Calculated properties

Cu (Fm$\bar{3}$m), pair of hydrogen interstitials, cell with 108 lattice sites, solute–solute distance 3.59 Å, 1 bridging host atom, both H atoms 6-fold coordinated to Cu; DFT (r2SCAN); relaxation volume change ΔV$_{rel}$ on pairing: 0.1 Å³; maximum displacement d$_{max}$ of the host atoms: 0.05 Å; Bader charge on H: -0.28 e; minimum H-Cu distance: 1.80 Å